Q: What does PET-OMat-S+D3(BJ) (machine-learned potential) give for AgAuTe (Cmcm, No. 63) ([001] axis strained uniaxially by -4.5%) (remark: doubtful: it relaxed to a cell whose proportions differ from the given one's by over 8%)?
A: The E(ε) − E(0) is 1.647 meV/atom and the axial stress under uniaxial loading (tensile positive) is -0.513 GPa.

Task: estimate the rev-vdW-DF2 result for NbReS2Se2 (P-6m2).
Answer: V/N 19.2 A^3/atom

Q: What does PBE+U give for MnCr$_4$O$_7$ (Cc, No. 9)?
A: The total magnetic moment per atom is 0.00 μ_B/atom.

Task: estimate the PBE+D3(BJ) result for HfPtS$_2$Se$_2$ (Pm, No. 6).
Answer: a-axis lattice constant 5.793 angstrom, unit-cell parameter b 3.649 angstrom, c 5.946 angstrom, mass per unit volume 7.869 g/cm3, mean nearest-neighbour distance 2.479 angstrom and conventional-cell β 90.79 °

Q: What does DFT (PBE) give for RuNiAg (Fmm2, No. 42)?
A: The mass per unit volume is 10.21 g/cm3, the mean nearest-neighbour distance is 2.538 angstrom, the a-axis lattice constant is 2.775 angstrom, the unit-cell parameter b is 4.558 angstrom, the c is 13.77 angstrom and the avg. NN distance at the Ag site (14 neighbors) is 2.905 angstrom.

Task: estimate the DFT (PBE) result for ordered In$_{0.6}$Ga$_{0.4}$P$_{0.8}$As$_{0.2}$ (R3m, No. 160) ([0001] axis strained uniaxially by -0.75%).
Answer: hole eff. mass (directional harmonic avg.) 0.105 m₀, E(ε) − E(0) 0.523 meV/atom and axial stress under uniaxial loading (tensile positive) -0.850 GPa

When unstrained LaLuO3 (perovskite, Pnma) is measured, the static permittivity is 22 (single crystal).
Q: What does DFT (PBEsol) give for LaLuO$_3$ (lanthanum lutetium oxide) (P3m1, No. 156) ((0001) biaxial strain, ε = -0.75%)?
A: The ε$_s$ is 20.7.

Q: What does DFT (PBEsol) give for Cs2NaYCl6 (Fm-3m)?
A: The theoretical smallest direct gap is 5.043 eV.